DFT results

* reaction O2* → 2 O* on Ru(0001) precovered with 2.9 tmm per nm², 1.02 nm² cell, tmm: trimethylenemethane: optB88-vdW//rev-vdW-DF2 (remark: the same calculation in rev-vdW-DF2 missed its lab check on clean surfaces' barriers; no saddle, as the path falls straight to the products; the top lies below the separated reactants or products) E_max(proposed path) − E(separately adsorbed products) 3.41 eV
* bare molybdenum(110), reaction ZnEt2 → ZnEt* + Et* (ZnEt2 = diethylzinc) at a full inhibitor layer of aniline (bound by aniline → C6H6N* + ½ H2; 2.6 per nm²), less one molecule per cell,, 1.54 nm² periodic slab, gas held at 10 Pa: transition-state theory on r²SCAN+rVV10 (remark: not checked against measurements; from a constrained structure, not a true saddle; with estimated vibrations) base-10 logarithm of the per-site net rate in s⁻¹ at 150 °C, assuming no competing reactions 4.4, base-10 logarithm of the per-site net rate in s⁻¹ at 250 °C, assuming no competing reactions 4.2, base-10 logarithm of the per-site net rate in s⁻¹ at 350 °C, assuming no competing reactions 4.0